Computed values

| Crystal | System | Theory | Remark | Result |
|---|---|---|---|---|
| H2Se adsorbed on β-Si3N4(0001) with 6.0 NH2 and 6.0 NH per nm² | coverage 0.67 per nm², intact | r2SCAN+rVV10 | at best metastable, as a reacted form is lower in r2SCAN+rVV10 | nearest nonbonded approach of adsorbate H to surface N 2.27 Å; maximum adsorption-induced Se–H bond length change 0.011 Å |
| AlN(0001) with NH2 on three of every four top Al atoms and NH3 on the fourth, with adsorbed H2 | coverage 1.00 × 10¹⁴ cm⁻², molecular state | r2SCAN+rVV10 | the slab has an unscreened polarization field | nearest nonbonded approach of adsorbate H to surface N 2.77 Å; largest change in H–H bond distance upon adsorption 0.004 Å |